Calculated properties

According to r2SCAN meta-GGA, GeS$_2$ in I-42d has an enthalpy of formation of -0.40 eV/atom. Measurements on GeS2 (phase not stated) find a formation enthalpy of -125.4 kJ/mol (298 K).
At the r2SCAN+rVV10 level, VOF$_3$ in P2$_1$/c shows an enthalpy of formation of -2.86 eV/atom.
At the r2SCAN meta-GGA level, a random alloy of Ag1.5Cu1.5PS4 in Pmn21 shows an enthalpy of formation of -0.30 eV/atom.
According to r2SCAN+rVV10, La$_2$GeBrCl in P3m1 has an enthalpy of formation of -1.87 eV/atom.